Compound, Space group, Method, Remark, Effective mass of electrons [m_0]
Sc2AlN3, P21/m, r²SCAN+D3(BJ)-ATM, doubtful, 0.33